Relaxed structures from a DFT study of La on Hf's site next to a vacancy of O in HfZrO4 (Pc)

They can include metastable forms and reference structures, such as a clean host or a free molecule. Learned potentials proposed many of the starting structures, and made any amorphous part.

A periodic cell (Hf23LaO95Zr24, charge -1), relaxed in DD-r2SCAN (20.5% exact exchange):
143
Lattice="-5.2573 -10.0683 5.0593 -5.2122 5.0342 -10.1186 5.2723 -5.0342 -10.1186" pbc="T T T"
Zr -0.161 -1.151 -17.721
O -1.481 -4.987 -16.506
O -1.373 0.219 -16.461
O -3.222 -2.862 -15.877
Hf -2.44 -6.253 -15.158
La 0.04 -3.667 -15.188
Hf -2.421 -1.118 -15.214
O -3.83 -5.242 -13.915
O -3.796 -0.182 -13.906
O -1.208 0.219 -13.916
O -1.29 -4.973 -13.826
O -1.792 -2.25 -13.515
O -4.529 -7.913 -13.373
O -1.891 -7.276 -13.367
O -4.483 -2.863 -13.374
O 0.791 -2.824 -13.095
Zr -2.742 -3.88 -12.654
Zr -2.754 -8.918 -12.644
Zr -5.364 -6.22 -12.639
Zr -0.119 -6.228 -12.631
Zr 2.504 -3.859 -12.617
Zr -0.138 -1.136 -12.622
Zr -2.757 1.192 -12.64
O -4.001 -10.241 -11.38
O -1.353 -9.868 -11.379
O -3.98 -5.22 -11.374
O 3.89 -4.854 -11.379
O -3.991 -0.181 -11.381
O -1.381 0.193 -11.371
O 1.251 -5.229 -11.345
O -1.363 -4.835 -11.344
O -3.31 -7.887 -10.817
O -5.919 -7.211 -10.805
O -0.685 -7.21 -10.801
O -3.302 -2.844 -10.842
O -5.917 -2.179 -10.837
O -0.697 -2.157 -10.805
O -3.312 2.178 -10.805
O 1.983 -2.899 -10.7
Hf -2.392 -11.214 -10.117
Hf -5.043 -8.913 -10.117
Hf 0.209 -8.901 -10.118
Hf -2.422 -6.203 -10.109
Hf 2.808 -6.191 -10.124
Hf -5.036 -3.859 -10.115
Hf 0.193 -3.853 -10.118
Hf -2.433 -1.165 -10.103
Hf -5.051 1.173 -10.106
O -3.81 -10.257 -8.855
O -3.805 -5.219 -8.856
O -6.418 -4.853 -8.866
O 4.013 -4.8 -8.88
O -3.82 -0.179 -8.885
O -6.433 0.188 -8.867
O -1.184 0.184 -8.858
O -1.18 -9.859 -8.848
O 1.411 -5.232 -8.847
O -1.193 -4.835 -8.845
O -1.894 -12.229 -8.314
O -4.538 -7.919 -8.296
O 0.695 -7.911 -8.298
O -7.165 -7.177 -8.291
O -1.924 -7.183 -8.287
O 3.306 -7.173 -8.319
O -4.528 -2.878 -8.303
O 0.682 -2.874 -8.279
O -7.141 -2.192 -8.34
O -1.927 -2.15 -8.29
O -4.577 2.132 -8.244
Zr -0.141 -11.25 -7.584
Zr -2.757 -8.89 -7.579
Zr 2.472 -8.883 -7.596
Zr -5.376 -6.215 -7.59
Zr -0.144 -6.204 -7.593
Zr -7.996 -3.867 -7.601
Zr -2.76 -3.85 -7.569
Zr 2.46 -3.841 -7.609
Zr -5.379 -1.18 -7.572
Zr -0.144 -1.167 -7.573
Zr -2.763 1.175 -7.587
O -3.923 -0.275 -6.371
O -4.003 -10.255 -6.302
O 1.188 -10.24 -6.31
O -1.398 -9.882 -6.311
O -9.242 -5.236 -6.332
O -4.002 -5.233 -6.316
O 1.225 -5.207 -6.319
O -6.619 -4.849 -6.322
O -1.382 -4.848 -6.311
O -1.355 0.219 -6.312
O -3.215 2.266 -5.852
O -0.7 -12.249 -5.76
O -3.314 -7.892 -5.756
O -5.935 -7.222 -5.779
O -0.68 -7.211 -5.765
O -8.577 -2.873 -5.791
O 1.917 -2.854 -5.755
O -5.94 -2.202 -5.754
O -0.709 -2.167 -5.761
O -3.305 -2.886 -5.728
Hf 0.184 -13.947 -5.07
Hf 0.183 -8.901 -5.054
Hf -7.666 -6.205 -5.062
Hf -2.429 -6.205 -5.056
Hf 0.174 -3.847 -5.057
Hf -2.464 -1.14 -5.057
Hf -2.434 -11.24 -5.041
Hf -5.056 -8.895 -5.046
Hf -5.053 -3.872 -5.048
O -3.822 -10.255 -3.793
O -1.198 -9.869 -3.797
O -9.049 -5.212 -3.826
O -3.808 -5.237 -3.796
O -6.427 -4.872 -3.801
O -1.195 -4.849 -3.8
O -1.193 0.187 -3.803
O -3.791 -0.222 -3.726
O -7.146 -7.208 -3.271
O -1.938 -12.19 -3.2
O -4.537 -7.913 -3.244
O -1.911 -7.2 -3.249
O -4.551 -2.898 -3.225
O 0.693 -2.87 -3.245
O -1.917 -2.172 -3.234
Zr -2.765 -8.894 -2.523
Zr -5.383 -6.218 -2.525
Zr -0.144 -6.208 -2.528
Zr -2.767 -3.856 -2.528
Zr -0.159 -1.176 -2.533
O -4.006 -10.258 -1.258
O -1.385 -9.877 -1.256
O -4.004 -5.221 -1.26
O -1.39 -4.845 -1.26
O -3.321 -7.895 -0.713
O -5.899 -7.174 -0.685
O -3.336 -2.857 -0.7
O -0.718 -2.17 -0.695
Hf -2.445 -11.24 -0.002
Hf -5.069 -8.893 0.001
Hf -2.444 -6.207 0.001
O -3.832 -10.256 1.249
O -3.839 -5.235 1.257
O -4.557 -7.914 1.82

A periodic cell (Hf23LaO95Zr24, charge +1), relaxed in r2SCAN:
143
Lattice="-5.2808 -10.1022 5.078 -5.2348 5.0511 -10.1561 5.2962 -5.0511 -10.1561" pbc="T T T"
Zr -0.051 -1.071 -17.97
O -1.466 -4.97 -16.572
O -1.338 -0.18 -16.466
O -3.123 -2.849 -15.975
Hf -2.436 -6.255 -15.233
La 0.066 -3.693 -15.216
Hf -2.623 -1.091 -15.128
O -3.83 -5.25 -13.968
O -1.242 0.214 -13.96
O -1.276 -4.98 -13.886
O -3.864 -0.138 -13.9
O -1.734 -2.276 -13.643
O -4.437 -2.81 -13.492
O -4.537 -7.951 -13.441
O -1.904 -7.283 -13.417
O 0.795 -2.822 -13.142
Zr -2.747 -8.921 -12.688
Zr -5.389 -6.261 -12.698
Zr -0.114 -6.247 -12.669
Zr -2.749 -3.905 -12.702
Zr 2.519 -3.859 -12.654
Zr -0.138 -1.131 -12.627
Zr -2.77 1.244 -12.642
O -4.053 -10.328 -11.437
O -1.369 -9.905 -11.42
O -4 -5.254 -11.419
O 1.258 -5.252 -11.367
O -1.37 -4.852 -11.383
O 3.898 -4.863 -11.4
O -4.026 -0.179 -11.397
O -1.4 0.188 -11.394
O -3.33 -7.936 -10.851
O -5.996 -7.352 -10.913
O -3.321 -2.845 -10.916
O -5.958 -2.213 -10.892
O -0.695 -7.245 -10.848
O -0.703 -2.175 -10.837
O -3.33 2.196 -10.82
O 1.986 -2.893 -10.745
Hf 0.207 -8.934 -10.166
Hf -5.049 -3.882 -10.157
Hf -2.382 -11.26 -10.149
Hf -5.06 -8.965 -10.134
Hf -2.425 -6.232 -10.145
Hf 2.818 -6.225 -10.144
Hf 0.208 -3.867 -10.141
Hf -2.454 -1.171 -10.13
Hf -5.083 1.17 -10.139
O -3.839 -10.32 -8.894
O -1.183 -9.885 -8.883
O -3.809 -5.241 -8.892
O -6.433 -4.881 -8.911
O -1.18 -4.858 -8.875
O 4.059 -4.781 -8.904
O -3.827 -0.157 -8.9
O -6.457 0.178 -8.904
O -1.18 0.189 -8.884
O 1.456 -5.251 -8.84
O -4.539 -2.88 -8.356
O -7.17 -2.196 -8.374
O -1.899 -12.263 -8.341
O -4.564 -7.955 -8.348
O 0.714 -7.933 -8.342
O -7.194 -7.191 -8.317
O -1.931 -7.21 -8.316
O 3.395 -7.215 -8.318
O 0.72 -2.903 -8.28
O -1.922 -2.163 -8.326
O -4.604 2.153 -8.229
Zr 2.479 -8.933 -7.674
Zr -0.138 -11.281 -7.622
Zr -2.766 -8.923 -7.61
Zr -5.382 -6.228 -7.621
Zr -0.144 -6.23 -7.615
Zr -8.023 -3.88 -7.643
Zr -2.767 -3.865 -7.597
Zr 2.477 -3.859 -7.582
Zr -5.392 -1.184 -7.599
Zr -0.141 -1.169 -7.609
Zr -2.753 1.181 -7.607
O -9.273 -5.239 -6.357
O -6.635 -4.855 -6.354
O -3.946 -0.26 -6.378
O -4.021 -10.281 -6.314
O 1.208 -10.253 -6.341
O -1.403 -9.906 -6.332
O -4.023 -5.245 -6.337
O 1.182 -5.21 -6.294
O -1.405 -4.864 -6.322
O -1.362 0.22 -6.328
O -3.257 2.279 -5.851
O -0.702 -12.271 -5.788
O -3.33 -7.908 -5.788
O -5.966 -7.254 -5.809
O -0.659 -7.239 -5.782
O -8.608 -2.862 -5.821
O -3.321 -2.881 -5.752
O -5.964 -2.195 -5.774
O -0.714 -2.16 -5.78
O 1.946 -2.913 -5.737
Hf 0.195 -13.948 -5.134
Hf -2.445 -11.273 -5.059
Hf -5.071 -8.917 -5.053
Hf 0.191 -8.938 -5.078
Hf -7.67 -6.218 -5.101
Hf -2.442 -6.229 -5.074
Hf -5.07 -3.876 -5.073
Hf 0.124 -3.828 -5.055
Hf -2.479 -1.136 -5.07
O -9.099 -5.234 -3.862
O -3.828 -10.293 -3.8
O -1.178 -9.902 -3.812
O -3.83 -5.259 -3.815
O -6.465 -4.874 -3.821
O -1.216 -4.862 -3.798
O -3.833 -0.189 -3.753
O -1.205 0.197 -3.808
O -4.555 -7.941 -3.254
O -7.189 -7.22 -3.288
O -1.914 -7.238 -3.266
O -1.952 -12.251 -3.222
O -4.575 -2.903 -3.236
O 0.682 -2.861 -3.234
O -1.938 -2.166 -3.236
Zr -2.772 -8.932 -2.523
Zr -5.409 -6.236 -2.54
Zr -0.173 -6.233 -2.513
Zr -2.788 -3.869 -2.541
Zr -0.164 -1.161 -2.531
O -4.022 -10.316 -1.254
O -1.387 -9.95 -1.257
O -4.03 -5.239 -1.266
O -1.405 -4.857 -1.251
O -3.338 -7.934 -0.712
O -5.933 -7.211 -0.692
O -3.343 -2.867 -0.686
O -0.702 -2.153 -0.648
Hf -2.461 -11.285 0
Hf -5.09 -8.931 0.004
Hf -2.46 -6.241 -0.003
O -3.864 -5.268 1.249
O -3.845 -10.295 1.251
O -4.582 -7.946 1.83

A periodic cell (Hf23LaO95Zr24, net moment 1 μB), relaxed in r2SCAN:
143
Lattice="-5.2808 -10.1022 5.078 -5.2348 5.0511 -10.1561 5.2962 -5.0511 -10.1561" pbc="T T T"
Zr -0.095 -1.177 -17.776
O -1.378 -4.86 -16.483
O -1.35 0.19 -16.502
O -0.669 -2.2 -15.96
Hf -2.431 -6.222 -15.216
Hf 0.223 -3.867 -15.216
Hf -2.391 -1.173 -15.245
O -3.816 -5.226 -13.992
O -1.167 -4.863 -13.968
O -3.803 -0.196 -13.992
O -1.165 0.172 -13.973
O -4.533 -7.937 -13.422
O -1.918 -7.208 -13.401
O 0.738 -2.889 -13.411
O -1.886 -2.176 -13.444
O -4.58 -2.908 -13.349
Zr -2.754 -8.913 -12.676
Zr -5.382 -6.234 -12.681
Zr -0.127 -6.22 -12.686
Zr -2.751 -3.873 -12.695
Zr 2.522 -3.876 -12.686
Zr -0.113 -1.187 -12.693
Zr -2.759 1.168 -12.689
O -3.929 -5.319 -11.465
O -4.009 -10.298 -11.414
O -1.383 -9.914 -11.405
O 1.271 -5.251 -11.412
O 3.906 -4.871 -11.415
O -1.348 -4.83 -11.408
O -4.045 -0.19 -11.416
O -1.369 0.199 -11.418
O -3.228 -2.768 -10.95
O -5.949 -7.254 -10.852
O -0.698 -7.22 -10.859
O 1.959 -2.875 -10.868
O -3.324 2.184 -10.853
O -3.306 -7.938 -10.827
O -0.633 -2.154 -10.843
Hf -2.424 -11.277 -10.153
Hf -2.462 -6.19 -10.154
Hf 2.839 -6.226 -10.161
Hf 0.205 -3.876 -10.155
La -5.229 -3.68 -10.161
Hf -5.057 -8.931 -10.148
Hf 0.167 -8.893 -10.149
Hf -2.394 -1.153 -10.15
Hf -5.062 1.165 -10.145
O -3.808 -10.307 -8.89
O -1.182 -9.916 -8.885
O 1.451 -5.246 -8.9
O -1.183 -4.86 -8.89
O 4.092 -4.871 -8.904
O -3.828 -0.202 -8.887
O -6.49 0.207 -8.892
O -1.181 0.214 -8.881
O -3.802 -5.258 -8.826
O -6.563 -4.983 -8.806
O -7.052 -2.264 -8.527
O -1.905 -12.28 -8.34
O -4.559 -7.957 -8.313
O 0.703 -7.932 -8.324
O -7.185 -7.291 -8.338
O -1.917 -7.225 -8.321
O 3.337 -7.199 -8.324
O 0.714 -2.895 -8.326
O -1.902 -2.166 -8.345
O -4.561 2.154 -8.333
O -4.486 -2.828 -8.068
Zr -0.141 -11.286 -7.606
Zr -2.766 -8.921 -7.617
Zr 2.486 -8.883 -7.591
Zr -5.396 -6.246 -7.598
Zr -0.146 -6.226 -7.615
Zr -8.029 -3.896 -7.628
Zr -2.762 -3.869 -7.582
Zr 2.504 -3.879 -7.635
Zr -0.141 -1.185 -7.618
Zr -5.413 -1.136 -7.567
Zr -2.765 1.181 -7.609
O -4.014 -10.289 -6.342
O 1.233 -10.283 -6.339
O -1.387 -9.913 -6.337
O -4.022 -5.251 -6.298
O -9.278 -5.244 -6.339
O 1.25 -5.249 -6.349
O -1.379 -4.87 -6.332
O -6.649 -4.849 -6.306
O -4.021 -0.182 -6.315
O -1.404 0.19 -6.332
O -0.699 -12.301 -5.803
O -3.33 -7.919 -5.767
O 1.924 -7.911 -5.762
O -5.971 -7.239 -5.766
O -0.7 -7.224 -5.753
O 1.92 -2.875 -5.81
O -8.598 -2.848 -5.819
O -5.98 -2.171 -5.761
O -0.702 -2.184 -5.783
O -3.329 2.191 -5.78
O -3.291 -2.899 -5.664
Hf 0.198 -13.979 -5.078
Hf -2.442 -11.286 -5.082
Hf -5.074 -8.932 -5.085
Hf 0.175 -8.93 -5.069
Hf -7.707 -6.223 -5.07
Hf -2.459 -6.22 -5.072
Hf -5.078 -3.867 -5.071
Hf 0.189 -3.873 -5.109
Hf -2.443 -1.173 -5.06
O -3.845 -10.315 -3.823
O -1.21 -9.914 -3.826
O -9.094 -5.239 -3.812
O -3.842 -5.25 -3.783
O -6.468 -4.852 -3.798
O -1.231 -4.807 -3.832
O -3.831 -0.19 -3.802
O -1.188 0.202 -3.814
O -1.925 -12.297 -3.293
O -4.578 -7.937 -3.259
O 0.688 -2.898 -3.272
O -7.214 -7.207 -3.241
O -1.928 -7.202 -3.24
O -4.585 -2.891 -3.219
O -1.947 -2.137 -3.216
Zr -2.804 -8.93 -2.576
Zr -0.146 -6.167 -2.634
Zr -5.426 -6.227 -2.542
Zr -2.802 -3.855 -2.536
Zr -0.149 -1.194 -2.538
O -4.081 -10.265 -1.259
O -1.525 -10.037 -1.337
O -1.424 -4.96 -1.269
O -4.077 -5.218 -1.241
O -3.231 -7.907 -0.719
O -5.953 -7.239 -0.706
O -3.345 -2.882 -0.679
O -0.727 -2.22 -0.713
Hf -2.488 -11.317 0.009
Hf -5.09 -8.931 0.001
Hf -2.565 -6.14 0.022
O -3.88 -10.309 1.265
O -3.863 -5.226 1.292
O -4.525 -7.904 1.785

A periodic cell (Hf23LaO95Zr24, charge -1), relaxed in r2SCAN:
143
Lattice="-5.2808 -10.1022 5.078 -5.2348 5.0511 -10.1561 5.2962 -5.0511 -10.1561" pbc="T T T"
Zr -0.155 -1.15 -17.798
O -1.488 -5.003 -16.564
O -1.381 0.211 -16.519
O -3.228 -2.868 -15.935
Hf -2.435 -1.118 -15.266
Hf -2.449 -6.274 -15.216
La 0.043 -3.681 -15.246
O -3.841 -5.262 -13.967
O -3.809 -0.185 -13.956
O -1.213 0.23 -13.967
O -1.289 -4.988 -13.877
O -1.809 -2.253 -13.561
O -4.552 -7.944 -13.425
O -1.904 -7.298 -13.415
O -4.506 -2.874 -13.425
O 0.792 -2.835 -13.145
Zr -2.765 -8.949 -12.694
Zr -0.118 -6.25 -12.678
Zr -5.386 -6.243 -12.688
Zr -2.752 -3.892 -12.703
Zr 2.516 -3.871 -12.667
Zr -0.139 -1.137 -12.675
Zr -2.769 1.197 -12.689
O -4.021 -10.277 -11.42
O -1.361 -9.9 -11.417
O -4.001 -5.239 -11.413
O 1.255 -5.247 -11.385
O -1.371 -4.851 -11.382
O 3.904 -4.869 -11.419
O -4.011 -0.183 -11.42
O -1.389 0.195 -11.41
O -3.325 -7.911 -10.855
O -3.316 -2.852 -10.879
O -5.944 -2.19 -10.875
O -5.946 -7.242 -10.845
O -0.688 -7.238 -10.838
O -0.699 -2.168 -10.843
O -3.327 2.188 -10.841
O 1.991 -2.905 -10.739
Hf -2.402 -11.252 -10.156
Hf -5.064 -8.946 -10.157
Hf 0.212 -8.932 -10.158
Hf 2.822 -6.213 -10.164
Hf -5.057 -3.872 -10.155
Hf 0.195 -3.865 -10.157
Hf -2.431 -6.224 -10.148
Hf -2.441 -1.17 -10.144
Hf -5.072 1.176 -10.145
O -3.823 -10.293 -8.888
O -1.18 -9.89 -8.88
O 1.422 -5.253 -8.879
O -3.816 -5.239 -8.888
O -6.441 -4.866 -8.899
O -1.193 -4.848 -8.876
O 4.036 -4.811 -8.916
O -3.832 -0.182 -8.918
O -6.456 0.191 -8.899
O -1.183 0.187 -8.892
O -7.176 -2.197 -8.371
O -1.906 -12.268 -8.346
O -4.561 -7.947 -8.327
O 0.696 -7.94 -8.329
O -7.202 -7.196 -8.32
O -1.936 -7.205 -8.318
O 3.32 -7.19 -8.346
O -4.552 -2.89 -8.333
O 0.683 -2.886 -8.309
O -1.939 -2.154 -8.32
O -4.602 2.136 -8.272
Zr -0.14 -11.287 -7.616
Zr -2.767 -8.92 -7.609
Zr 2.485 -8.912 -7.626
Zr -5.398 -6.235 -7.621
Zr -0.143 -6.225 -7.624
Zr -8.029 -3.881 -7.633
Zr -2.77 -3.863 -7.6
Zr 2.474 -3.856 -7.639
Zr -5.401 -1.184 -7.603
Zr -0.143 -1.171 -7.604
Zr -2.774 1.179 -7.619
O -9.285 -5.254 -6.353
O -3.941 -0.279 -6.392
O -4.022 -10.291 -6.323
O 1.191 -10.273 -6.331
O -1.406 -9.914 -6.332
O -4.023 -5.252 -6.336
O 1.226 -5.225 -6.338
O -6.651 -4.864 -6.343
O -1.391 -4.865 -6.331
O -1.363 0.221 -6.332
O -3.232 2.277 -5.874
O -0.703 -12.292 -5.78
O -3.328 -7.916 -5.775
O -5.961 -7.249 -5.798
O -0.681 -7.238 -5.784
O -8.615 -2.88 -5.811
O 1.926 -2.862 -5.772
O -5.965 -2.21 -5.772
O -0.713 -2.176 -5.781
O -3.319 -2.895 -5.745
Hf 0.186 -13.993 -5.094
Hf -2.443 -11.278 -5.062
Hf -5.076 -8.926 -5.069
Hf 0.185 -8.931 -5.074
Hf -7.697 -6.226 -5.084
Hf -2.438 -6.226 -5.077
Hf -5.073 -3.885 -5.07
Hf 0.175 -3.859 -5.079
Hf -2.473 -1.143 -5.079
O -3.834 -10.292 -3.806
O -1.197 -9.9 -3.812
O -3.821 -5.258 -3.81
O -9.088 -5.235 -3.84
O -6.452 -4.886 -3.815
O -1.197 -4.862 -3.813
O -1.194 0.19 -3.818
O -3.805 -0.222 -3.743
O -4.561 -7.942 -3.257
O -7.183 -7.229 -3.284
O -1.924 -7.223 -3.262
O 0.692 -2.881 -3.258
O -1.948 -12.23 -3.213
O -4.575 -2.91 -3.237
O -1.931 -2.175 -3.245
Zr -2.776 -8.924 -2.535
Zr -5.406 -6.239 -2.536
Zr -0.144 -6.229 -2.54
Zr -2.778 -3.87 -2.541
Zr -0.159 -1.179 -2.545
O -4.027 -10.293 -1.26
O -1.394 -9.911 -1.258
O -4.025 -5.239 -1.262
O -1.398 -4.86 -1.261
O -3.336 -7.919 -0.714
O -5.927 -7.201 -0.686
O -3.351 -2.864 -0.699
O -0.721 -2.179 -0.692
Hf -2.455 -11.279 -0.005
Hf -5.09 -8.923 -0.002
Hf -2.453 -6.228 -0.001
O -3.845 -10.292 1.253
O -3.852 -5.257 1.262
O -4.582 -7.944 1.826
